At the DFT-r2SCAN level, BaSr3O4 in R-3 shows a formation energy per atom of -2.90 eV per atom. At the r2SCANh level, cubic CrB4O6N in F-43m shows a formation energy per atom of -2.39 eV per atom. At the DFT-r2SCAN level, Co3ZnSi2 in P4/mmm shows a formation energy per atom of -0.32 eV per atom. According to DFT-r2SCAN, tetragonal PdFeSe in P4/nmm has a formation energy per atom of -0.23 eV per atom. At the r2SCAN+rVV10 level, rhombohedral BaLi4Se3 in R-3m shows a formation energy per atom of -1.64 eV per atom. At the DFT-r2SCAN level, VTc7 in P-6m2 shows a formation energy per atom of 0.03 eV per atom. At the DFT-r2SCAN level, orthorhombic Al3BeNi in Cmcm shows a formation energy per atom of -0.31 eV per atom. According to r2SCANh, triclinic Nb7Ti4Zr7TlCs4O42 in P1 has a formation energy per atom of -3.13 eV per atom. At the r2SCAN+rVV10 level, cubic Pt3Lu4P4 in P-43m shows a formation energy per atom of -1.11 eV per atom. According to r2SCAN+U, monoclinic V7AlO16 in C2/c has a formation energy per atom of -2.53 eV per atom. At the DFT-HSE06 level, tetragonal ordered Zr0.75Ti0.25O2 in I-42m shows a formation energy per atom of -3.47 eV per atom. At the r2SCAN+rVV10 level, monoclinic GaCsTe2 in C2/c shows a formation energy per atom of -0.89 eV per atom. According to DFT-r2SCAN, cubic MnTi in Pm-3m has a formation energy per atom of -0.12 eV per atom. At the DFT (LDA) level, cubic GaY3C in Pm-3m shows a formation energy per atom of -0.52 eV per atom. According to DFT-r2SCAN, YCu6Si2 in P4/mmm has a formation energy per atom of -0.31 eV per atom. According to DFT-r2SCAN, orthorhombic OsRuRe in Cmcm has a formation energy per atom of -0.10 eV per atom. According to DFT-r2SCAN, tetragonal NbTi4N5 in I4/m has a formation energy per atom of -1.78 eV per atom. At the r2SCAN+rVV10 level, tetragonal Si3C2S2 in P-4m2 shows a formation energy per atom of -0.42 eV per atom. According to r2SCAN+rVV10, rhombohedral ScAuS2 in R-3m has a formation energy per atom of -1.37 eV per atom. According to DFT-r2SCAN, Tl2Sb2O(PO4)2 in Pbcn has a formation energy per atom of -1.81 eV per atom. At the r2SCAN+rVV10 level, rhombohedral AuHoS2 in R-3m shows a formation energy per atom of -1.47 eV per atom. According to DFT-r2SCAN, Fe3Te in P4/nmm has a formation energy per atom of 0.01 eV per atom. According to DFT-r2SCAN, orthorhombic Ir2Er7Se2 in Imm2 has a formation energy per atom of -1.21 eV per atom. At the DFT-r2SCAN level, hexagonal Cu3GeTe2 in P63/mmc shows a formation energy per atom of 0.04 eV per atom. At the DFT-r2SCAN level, tetragonal Al2BiTe4 in P4/nnc shows a formation energy per atom of -0.49 eV per atom. At the DFT-r2SCAN level, hexagonal Nb6InS8 in P-6 shows a formation energy per atom of -1.23 eV per atom. At the DFT-r2SCAN level, tetragonal Tc2Ge in I4/mmm shows a formation energy per atom of -0.11 eV per atom. At the DFT-r2SCAN level, B8 beryllium selenide shows a formation energy per atom of -0.37 eV per atom. According to DFT-HSE06, monoclinic TiMn5O12 in C2/m has a formation energy per atom of -1.88 eV per atom. According to DFT-PBEsol, orthorhombic AlY2Si in Amm2 has a formation energy per atom of -0.71 eV per atom. At the DFT-r2SCAN level, GeClF in P213 shows a formation energy per atom of -1.47 eV per atom. As measured, PbTiO3 (P4mm) has a formation enthalpy of -1198.7 kJ/mol (macedonite, 298.15 K). At the DFT-r2SCAN level, tetragonal PbTiO3 in P4mm shows a formation energy per atom of -2.55 eV per atom.